Simulation summary

With rev-vdW-DF2, we obtain for VOF3 in Aem2 a lattice constant b of 8.177 Å, a density of 3.243 g/cm³ and a mean distance to the nearest neighbour of 1.704 Å. As measured, VOF3 (phase not stated) has a density of 2.459 g/cm³ (293 K, pycnometry).

With DFT-PBEsol, we obtain for La$_{2}$PdSb$_{2}$ in P6$_{3}$/mmc (at 1.5 GPa) a volume of 27.7 Å³/atom.

Calculations on IrB$_{2}$ in Pmmn (at 15 GPa) with DFT (r2SCAN) yield a density of states within about 0.2 eV of the Fermi level of 0.250 states/eV per atom.

Calculations on Cr$_{7}$Ge in Pm$\bar{3}$ with hybrid DFT (HSE06) yield a volume of 11.4 Å³/atom.